Computed values

Calculations on PbSnP2 (P-6m2) with rSCAN yield an avg. Fermi velocity vF of 7.410 10⁵ m/s.
Calculations on VZrS2Se2 (P-3m1) with PBE yield a N(E) within ~0.2 eV of EF of 0.422 states/eV per atom, a DOS spin polarization near EF of 64.59 % and a maximum site-projected spin moment of 1.313 Bohr magnetons.
Calculations on TaIr3O8 (Cmmm) ([001] axis strained by -2.25%, remaining dimensions unchanged) with PBE (remark: doubtful) yield a ΔE vs. the undeformed cell of 9.015 meV/atom.
Calculations on NbCo2Pt (P4/mmm) with SevenNet-0 (machine-learned potential) (remark: without LO-TO splitting) yield a maximum zone-center phonon frequency (no LO-TO splitting) of 210 1/cm.
Calculations on GaVCSn (P3m1) with PET-OMat-S (machine-learned potential) yield a lowest zone-center optical phonon frequency (negative if imaginary) of 69.03 1/cm.
Calculations on KSrFe4As4 (C2/m) (-0.5% [001] uniaxial strain) with PBE yield a N(E) within ~0.2 eV of EF of 0.886 states/eV per atom.
Calculations on W2MoO9 (Cmmm) (biaxially strained by +2% in the (010) plane, cell otherwise fixed) with PBE (remark: doubtful: the gap is so narrow that the bands may be inverted) yield an electron effective mass m* of 0.23 m_e.
Calculations on Hf2ZrMoN4 (P3m1) (+2.4% [11-20] uniaxial strain) with PBEsol yield an average volume per atom of 11.5 Å³ per atom.
Calculations on Hf3MoN2 (Amm2) (+3.6% [001] uniaxial strain) with PBE yield a length of lattice vector a of 3.189 angstrom, a unit-cell parameter b of 7.481 angstrom, a lattice constant c of 7.504 angstrom, a mass density of 12.23 g/cm³, a mean nearest-neighbour distance of 2.187 angstrom and a shortest Hf nearest-neighbour distance of 2.187 angstrom.
Calculations on hcp Co (P63/mmc) with LDA yield a lowest zone-center optical phonon frequency (negative if imaginary) of 171.6 1/cm.
Calculations on NaGdO2 (I4_1/amd) with HSEsol yield a calculated band gap of 4.91 eV.
Calculations on Cd4HgTe5 (R3m) (-0.8% isotropic strain within the (0001) plane) with Stillinger-Weber (force field) yield a ΔE vs. the undeformed cell of 1.073 meV/atom and an average in-plane stress (tensile positive) of -0.645 GPa.
With GW (G₀W₀@PBE), we obtain for wurtzite MgS (P6_3mc) a calculated minimum direct energy gap of 5.106 eV.
Calculations on ScB3N4 (P-6m2) (with the lattice vectors of AlB3N4) with r²SCAN+rVV10 yield a N(E) within ~0.2 eV of EF of 0.152 states/eV per atom.
Calculations on La2Ru3Pt3B4 (P6/mmm) (-3% biaxial strain in the (10-10) plane, other dimensions held) with PBEsol yield a mean nearest-neighbour distance of 2.247 angstrom, a shortest La nearest-neighbour distance of 2.766 angstrom and a maximum distance from La to its first-shell neighbors of 3.306 angstrom.
With HSEsol, we obtain for WMoO4 (P-6m2) (+2% biaxial strain in the (0001) plane) a calculated band gap of 0.63 eV.
Calculations on rock salt BaSe (Fm-3m) with GW (G₀W₀@LDA) yield a calculated minimum direct energy gap of 3.149 eV. Measurements on it find a smallest direct gap of 3.66 eV (NaCl structure, 2 K, at X).
With LDA, we obtain for HfVW (Imma) a N(E) within ~0.2 eV of EF of 1.202 states/eV per atom.
Calculations on GeSi3 (P2_1/m) (at a pressure of 1.5 GPa) with PBE yield a maximum distance from Ge to its first-shell neighbors of 2.427 angstrom and a volumetric change of -1.748 %.
Calculations on GaAlN2 (P4/mmm) with MACE-MPA-0 (machine-learned potential) yield a lowest zone-center optical phonon frequency (negative if imaginary) of 176.2 1/cm.
Calculations on Ba2HfRuO6 (Fm-3m) (-0.75% [001] uniaxial strain) with r2SCAN yield a N(E) within ~0.2 eV of EF of 0.281 states/eV per atom, a DOS spin polarization near EF of -100 %, a maximum site-projected spin moment of 1.429 Bohr magnetons, a ΔE vs. the undeformed cell of 0.832 meV/atom and a uniaxial stress (tension positive) of -2.301 GPa.
With PBEsol, we obtain for Al4Te3 (R-3m) a formation energy per atom of -0.12 eV/atom.
Calculations on IrNi3Si4 (Pmc2_1) with SevenNet-l3i5 (machine-learned potential) (remark: without LO-TO splitting) yield a maximum zone-center phonon frequency (no LO-TO splitting) of 392 1/cm.
With PET-OMat-S (machine-learned potential), we obtain for CaPbTi2O5S (Amm2) (at 10 GPa) an average volume per atom of 13.7 Å³ per atom.
Calculations on Ge (P43212) (+2.4% uniaxial strain along [110], other dimensions held) with CHGNet 0.3.0 (machine-learned potential) (remark: doubtful: it relaxed to a cell whose proportions differ from the given one's by over 8%) yield a lowest zone-center optical phonon frequency (negative if imaginary) of 20.22 1/cm.
Calculations on Th2Ag (I4/mcm) (on the lattice of Th2In) with PBEsol yield a lowest zone-center optical phonon frequency (negative if imaginary) of 45.50 1/cm.
Calculations on K2TaSbO6 (Fm-3m) with PBEsol yield a mass density of 6.301 g/cm³, a mean nearest-neighbour distance of 2.149 angstrom, a length of lattice vector a of 7.951 angstrom and a mean distance between the antimony site and the 6 closest atoms of 1.993 angstrom.
With rigid-ion Morse (force field), we obtain for Ti2GeO6 (C2) (remark: doubtful; without LO-TO splitting) a maximum zone-center phonon frequency (no LO-TO splitting) of 1006 1/cm.
With HSE06@PBE, we obtain for Ge3Si3N8 (C2) ([100] axis strained by +1%, remaining dimensions unchanged) a calculated minimum direct energy gap of 4.253 eV.
With SevenNet-0 (machine-learned potential), we obtain for Ni3GeSi2 (Pm) an average volume per atom of 12.3 Å³ per atom.
Calculations on Na2NbAsO6 (R32) with MACE-MPA-0+D3(BJ) (machine-learned potential) (remark: without LO-TO splitting) yield a maximum zone-center phonon frequency (no LO-TO splitting) of 848 1/cm.
Calculations on Sc2V2PtCu (P4/mmm) (at a pressure of 8 GPa) with WC yield a calculated band gap of 0.00 eV.